Computed values

* Y6S5 in C2/m, (001) surface, ending in half a plane of S over 3 Y: r2SCAN half the trace of the surface stress tensor (tensile positive) 1.0 N/m